Calculated properties

| Compound | Space group | Case | Method | p-type PF_max (averaged over directions, model fitted to full electron-phonon matrix elements) [μW/(cm K²)] |
|---|---|---|---|---|
| WSeS (tungsten sulfoselenide) | P-6m2, no. 187 | carriers: holes | a model fitted to full electron-phonon transport (PBEsol, on bands fitted to HSE06's) | 41 |
| NaCl-type strontium telluride | - | carriers: holes | a model fitted to full electron-phonon transport (PBEsol, on bands fitted to HSE06's, with spin-orbit coupling) | 5.5 |